{"formula": "m-HfO2", "case": "Na_Hf defect, net magnetization 1 μB (q = 0), 0 μB (q = -1), metastable geometry for q = 0", "xc": "DD-r²SCAN", "remark": "the host also self-traps holes; from an extrapolated curve; such barriers missed their lab check, and real ones can be far lower", "classical thermal barrier for hole capture from the 1D configuration-coordinate model, starting charge state -1 [eV]": 0.00, "Marcus barrier for hole capture in charge state -1 [eV]": 0.00}